Computed values

## model ruthenium native oxide, disordered RuO<sub>2</sub> on Ru(0001), OH density 3.8 per nm², inhibitor layer of 3-hexyne (bound by hexyne → C6H10*), 1.57 nm² cell
r2SCAN+rVV10 results
remark: this method missed its lab check on layers' densities and losses; one more molecule would fit; one patch of a glass that a learned potential made
reaction energy per newly adsorbed molecule as the surface density rises from 0 to 0.6 molecules/nm²: -3.35 eV

## bare TiN(100), inhibitor layer of 2,2,6,6-tetramethyl-3,5-heptanedione (enol) (bound by Hthd → C11H19O2* + ½ H2), 1.78 nm² cell
RPBE//r2SCAN+rVV10 results
remark: r2SCAN+rVV10 missed its lab check on layers' densities and losses
reaction energy per newly adsorbed molecule as the surface density rises from 0 to 0.6 molecules/nm²: -0.73 eV

## clean Ru(0001) surface, inhibitor layer of imidazole (bound by imidazole → C3H3N2* + ½ H2), 1.57 nm² cell
optB88-vdW//r2SCAN+rVV10 results
remark: r2SCAN+rVV10 missed its lab check on layers' densities and losses; this form may be reached only by further steps
reaction energy per newly adsorbed molecule as the surface density rises from 0 to 0.6 molecules/nm²: -1.35 eV

## clean distorted cubic-phase TaN(100), inhibitor layer of ethanol (bound by EtOH → C2H5O* + ½ H2), 1.54 nm² cell
optB88-vdW//r2SCAN+rVV10 results
remark: r2SCAN+rVV10 missed its lab check on layers' densities and losses; its electronic state is in doubt
reaction energy per newly adsorbed molecule as the surface density rises from 0 to 0.6 molecules/nm²: -1.92 eV

## OH-terminated monoclinic HfO<sub>2</sub>(-111) (2.3 terminal and 2.3 bridging OH nm⁻²), inhibitor layer of butanethiol (bound by BuSH + OH* → C4H9S* + H2O), 1.31 nm² cell
HSE06-D3(BJ)//r2SCAN+rVV10 results
remark: r2SCAN+rVV10 missed its lab check on layers' densities and losses
reaction energy per newly adsorbed molecule as the surface density rises from 0 to 0.8 molecules/nm²: -0.62 eV

## bare Rh(111), inhibitor layer of butanethiol (bound by BuSH → C4H9S* + ½ H2), 0.99 nm² cell
optB88-vdW//r2SCAN+rVV10 results
remark: r2SCAN+rVV10 missed its lab check on layers' densities and losses; its electronic state is in doubt
reaction energy per newly adsorbed molecule as the surface density rises from 0 to 1 molecules/nm²: -2.16 eV

## clean W(110) surface, inhibitor layer of benzenethiol (bound by PhSH → C6H5S* + ½ H2), 1.48 nm² cell
optB88-vdW//r2SCAN+rVV10 results
remark: r2SCAN+rVV10 missed its lab check on layers' densities and losses
reaction energy per newly adsorbed molecule as the surface density rises from 0 to 0.7 molecules/nm²: -3.98 eV

## clean Ta(110) surface, inhibitor layer of aniline (bound by aniline → C6H6N* + ½ H2), 1.23 nm² cell
r2SCAN+rVV10 results
remark: this method missed its lab check on layers' densities and losses
reaction energy per newly adsorbed molecule as the surface density rises from 0 to 0.8 molecules/nm²: -4.14 eV

## clean (111) face of CoSi<sub>2</sub> exposing a Si-Co-Si triple layer, inhibitor layer of aniline (bound by aniline → C6H6N* + H*), 1.10 nm² cell
RPBE//r2SCAN+rVV10 results
remark: r2SCAN+rVV10 missed its lab check on layers' densities and losses
reaction energy per newly adsorbed molecule as the surface density rises from 0 to 0.9 molecules/nm²: -0.35 eV

## Si<sub>0.5</sub>Ge<sub>0.5</sub>(100) terminated with OH on the Si atom and H on the Ge atom of every dimer, on alternate sides of the row, inhibitor layer of (dimethylamino)trimethylsilane (bound by SiMe3(NMe2) + H* → SiC3H9* + C2H7N), 1.22 nm² cell
rev-vdW-DF2//r2SCAN+rVV10 results
remark: r2SCAN+rVV10 missed its lab check on layers' densities and losses
reaction energy per newly adsorbed molecule as the surface density rises from 0 to 0.8 molecules/nm²: -0.98 eV

## clean Cu(111) surface, inhibitor layer of isopropanol (bound by iPrOH → C3H7O* + ½ H2), 1.48 nm² cell
RPBE//r2SCAN+rVV10 results
remark: r2SCAN+rVV10 missed its lab check on layers' densities and losses
reaction energy per newly adsorbed molecule as the surface density rises from 0 to 0.7 molecules/nm²: 0.59 eV

## clean Mo(110) surface, inhibitor layer of pinacolborane (bound by HBpin → BC6H12O2* + ½ H2), 1.54 nm² cell
r2SCAN+rVV10 results
remark: this method missed its lab check on layers' densities and losses
reaction energy per newly adsorbed molecule as the surface density rises from 0 to 0.7 molecules/nm²: -1.54 eV